IrSi2 [Cmce, no. 64] was studied in r²SCAN, where its density of states within about 0.4 eV of the Fermi energy equals 0.211 states/eV per atom.
CaSe (calcium monoselenide) [P63/mmc, no. 194] was studied in r²SCAN, where its average volume per atom equals 26.5 A^3/atom.
Within PBEsol, Mg2HgO3 [Pmmm, no. 47] is found to have an average volume per atom of 11.4 A^3/atom.
TiCoSi [P-62m, no. 189] was studied in OFR2, where its average volume per atom equals 12.6 A^3/atom.
Within TASK, Mn2CoAl [F-43m, no. 216] (remark: doubtful: the run may have ended in a false, metastable or unconverged electronic or spin state) is found to have a magnetic moment per atom of 2.06 μB/atom. As measured, it has a saturation moment per atom of 0.487 μB (inverse Heusler, arc-melted).
Ba2SnPbO6 [C2/m] was studied in HSE06, where its lowest optical phonon frequency at Γ (imaginary shown as negative) equals 36.77 cm⁻¹.
HfVW2 [F-43m, no. 216] was studied in r²SCAN, where its resistivity ρ at 300 K equals 14.6 μΩ·cm.
Within PET-OMAD-S (machine-learned potential), SrMg2N2 [P-3m1, no. 164] is found to have an average volume per atom of 14.2 A^3/atom.
Al3PAs2 [P3m1, no. 156] ((0001) plane strained biaxially by +1.6%) was studied in r²SCAN, where its out-of-plane strain normal to (0001) equals -0.759 %.
Within rVV10, H6O2ICl [R3m, no. 160] (remark: without LO-TO splitting) is found to have a maximum zone-center phonon frequency (no LO-TO splitting) of 2899 cm⁻¹.
GdPd2In [Fm-3m, no. 225] was studied in HSE06, where its density of states within about 0.2 eV of the Fermi energy equals 0.469 states/eV per atom, its spin polarization ratio near the Fermi energy equals -6.89 % and its max. atomic spin moment ms equals 7.117 μ_B.
Li4NCl [R-3m, no. 166] ((0001) plane strained biaxially by +1%) was studied in PET-OMat-S (machine-learned potential), where its κl,avg (300 K) equals 2.199 W/mK, its lattice thermal conductivity perpendicular to the c axis at 300 K equals 2.453 W/mK, its c-axis phonon thermal conductivity κph at T = 300 K equals 1.691 W/mK and its directionally averaged lattice thermal conductivity at 300 K without isotope scattering equals 2.219 W/mK.